- gaseous Ir(MeCp)2, name: bis(methylcyclopentadienyl)iridium: G0W0@ωB97X-D3(BJ)//ωB97X-D3(BJ) (remark: not checked against measurements) IE of occupied level 19, numbered from the top with degenerate levels merged 13.5 eV, IE of occupied level 20, numbered from the top with degenerate levels merged 13.7 eV, IE of occupied level 21, numbered from the top with degenerate levels merged 14.2 eV, IE of occupied level 22, numbered from the top with degenerate levels merged 14.4 eV, IE of occupied level 23, numbered from the top with degenerate levels merged 14.8 eV, IE of occupied level 24, numbered from the top with degenerate levels merged 16.6 eV
- gaseous CoCl2(OMe2), name: dichloro(dimethyl ether)cobalt: G0W0@ωB97X-D3(BJ)//ωB97X-D3(BJ) (remark: not checked against measurements) IE of occupied level 19, numbered from the top with degenerate levels merged 14.4 eV, IE of occupied level 20, numbered from the top with degenerate levels merged 14.8 eV, IE of occupied level 21, numbered from the top with degenerate levels merged 14.8 eV, IE of occupied level 22, numbered from the top with degenerate levels merged 15.0 eV, IE of occupied level 23, numbered from the top with degenerate levels merged 15.1 eV, IE of occupied level 24, numbered from the top with degenerate levels merged 15.2 eV
- gaseous RhCp(CO)(PF3), name: carbonyl(cyclopentadienyl)(trifluorophosphine)rhodium: G0W0@ωB97X-D3(BJ)//ωB97X-D3(BJ) (remark: not checked against measurements) IE of occupied level 19, numbered from the top with degenerate levels merged 18.3 eV, IE of occupied level 20, numbered from the top with degenerate levels merged 18.7 eV, IE of occupied level 21, numbered from the top with degenerate levels merged 18.8 eV, IE of occupied level 22, numbered from the top with degenerate levels merged 18.8 eV, IE of occupied level 23, numbered from the top with degenerate levels merged 18.9 eV, IE of occupied level 24, numbered from the top with degenerate levels merged 22.3 eV
- gaseous ScCl2(NEt2), name: dichloro(diethylamido)scandium: G0W0@ωB97X-D3(BJ)//ωB97X-D3(BJ) (remark: not checked against measurements) IE of occupied level 19, numbered from the top with degenerate levels merged 23.6 eV, IE of occupied level 20, numbered from the top with degenerate levels merged 25.4 eV, IE of occupied level 21, numbered from the top with degenerate levels merged 27.8 eV, IE of occupied level 22, numbered from the top with degenerate levels merged 39.4 eV
- gaseous As(NH2)(NHtBu)2, name: aminobis(tert-butylamino)arsine: G0W0@ωB97X-D3(BJ)//ωB97X-D3(BJ) IE of occupied level 19, numbered from the top with degenerate levels merged 19.2 eV
- gaseous Ru(vtms)(CO)4, name: tetracarbonyl(vinyltrimethylsilane)ruthenium: G0W0@ωB97X-D3(BJ)//ωB97X-D3(BJ) (remark: not checked against measurements) IE of occupied level 19, numbered from the top with degenerate levels merged 16.6 eV, IE of occupied level 20, numbered from the top with degenerate levels merged 16.8 eV, IE of occupied level 21, numbered from the top with degenerate levels merged 18.9 eV, IE of occupied level 22, numbered from the top with degenerate levels merged 19.1 eV, IE of occupied level 23, numbered from the top with degenerate levels merged 19.5 eV, IE of occupied level 24, numbered from the top with degenerate levels merged 22.0 eV
- gaseous SiF2(SMe), name: difluoro(methanethiolato)silicon: G0W0@ωB97X-D3(BJ)//ωB97X-D3(BJ) (remark: not checked against measurements) IE of occupied level 19, numbered from the top with degenerate levels merged 24.9 eV, IE of occupied level 20, numbered from the top with degenerate levels merged 37.5 eV
- gaseous MnCp(C2Me2)(CO), name: (2-butyne)(carbonyl)(cyclopentadienyl)manganese: G0W0@ωB97X-D3(BJ)//ωB97X-D3(BJ) (remark: not checked against measurements; a ground state's spin is unsure) IE of occupied level 19, numbered from the top with degenerate levels merged 14.6 eV, IE of occupied level 20, numbered from the top with degenerate levels merged 14.6 eV, IE of occupied level 21, numbered from the top with degenerate levels merged 14.8 eV, IE of occupied level 22, numbered from the top with degenerate levels merged 15.3 eV, IE of occupied level 23, numbered from the top with degenerate levels merged 16.2 eV, IE of occupied level 24, numbered from the top with degenerate levels merged 17.5 eV
- gaseous tfac, name: the neutral radical of the trifluoroacetylacetonato ligand: G0W0@ωB97X-D3(BJ)//ωB97X-D3(BJ) (remark: not checked against measurements) IE of occupied level 19, numbered from the top with degenerate levels merged 17.2 eV, IE of occupied level 20, numbered from the top with degenerate levels merged 17.4 eV, IE of occupied level 21, numbered from the top with degenerate levels merged 18.5 eV, IE of occupied level 22, numbered from the top with degenerate levels merged 19.5 eV, IE of occupied level 23, numbered from the top with degenerate levels merged 20.8 eV, IE of occupied level 24, numbered from the top with degenerate levels merged 21.9 eV
- gaseous LaCl2(NiPr2), name: dichloro(diisopropylamido)lanthanum: G0W0@ωB97X-D3(BJ)//ωB97X-D3(BJ) (remark: not checked against measurements) IE of occupied level 19, numbered from the top with degenerate levels merged 23.0 eV, IE of occupied level 20, numbered from the top with degenerate levels merged 23.3 eV, IE of occupied level 21, numbered from the top with degenerate levels merged 25.4 eV, IE of occupied level 22, numbered from the top with degenerate levels merged 25.8 eV, IE of occupied level 23, numbered from the top with degenerate levels merged 26.3 eV, IE of occupied level 24, numbered from the top with degenerate levels merged 26.5 eV
- gaseous TiCl3(OAc), name: (acetato)trichlorotitanium: G0W0@ωB97X-D3(BJ)//ωB97X-D3(BJ) (remark: not checked against measurements) IE of occupied level 19, numbered from the top with degenerate levels merged 31.3 eV, IE of occupied level 20, numbered from the top with degenerate levels merged 34.6 eV
- gaseous MoCl5(NCO), name: pentachloro(isocyanato)molybdenum: G0W0@ωB97X-D3(BJ)//ωB97X-D3(BJ) (remark: not checked against measurements) IE of occupied level 19, numbered from the top with degenerate levels merged 29.4 eV, IE of occupied level 20, numbered from the top with degenerate levels merged 35.2 eV
- gaseous PtOCl, name: chlorooxoplatinum: G0W0@ωB97X-D3(BJ)//ωB97X-D3(BJ) (remark: not checked against measurements; a ground state's spin is unsure; spin-contaminated) IE of occupied level 19, numbered from the top with degenerate levels merged 29.4 eV, IE of occupied level 20, numbered from the top with degenerate levels merged 30.9 eV
- gaseous MnCp(CO)2(N2), name: dicarbonyl(cyclopentadienyl)(dinitrogen)manganese: G0W0@ωB97X-D3(BJ)//ωB97X-D3(BJ) (remark: not checked against measurements) IE of occupied level 19, numbered from the top with degenerate levels merged 19.7 eV, IE of occupied level 20, numbered from the top with degenerate levels merged 23.0 eV, IE of occupied level 21, numbered from the top with degenerate levels merged 27.4 eV, IE of occupied level 22, numbered from the top with degenerate levels merged 34.0 eV, IE of occupied level 23, numbered from the top with degenerate levels merged 34.3 eV
- gaseous P(NEt2)2(OH), name: bis(diethylamino)(hydroxy)phosphine: G0W0@ωB97X-D3(BJ)//ωB97X-D3(BJ) IE of occupied level 19, numbered from the top with degenerate levels merged 18.1 eV, IE of occupied level 20, numbered from the top with degenerate levels merged 19.1 eV
- gaseous SiH3(iPr-amd), name: (N,N'-diisopropylacetamidinato)silane: G0W0@ωB97X-D3(BJ)//ωB97X-D3(BJ) IE of occupied level 19, numbered from the top with degenerate levels merged 18.3 eV, IE of occupied level 20, numbered from the top with degenerate levels merged 19.2 eV
- gaseous HfCl3(StBu), name: (tert-butanethiolato)trichlorohafnium: G0W0@ωB97X-D3(BJ)//ωB97X-D3(BJ) (remark: not checked against measurements) IE of occupied level 19, numbered from the top with degenerate levels merged 26.4 eV